Computed values

compound	system	functional	remark	silicon–silicon bond length [Å]	minimum bond distance r_min(Si–Ge) [Å]	maximum Si–Ge bond length [Å]	Si–O bond length to the adsorbate [Å]
hydrogen-passivated Si0.5Ge0.5(100)-2×1 surface (one H on each dimer atom)	surface Si atom (bonded to Si and 2 Ge, and to O of the adsorbate; level with the adsorbate-free surface's top heavy atom) beside reacted HCHO (turned into CH3O (with H from the slab, on Si)), θ = 0.82 nm⁻²	r²SCAN+rVV10	one random arrangement of the alloy; other products may be lower	2.37	2.41	2.44	1.65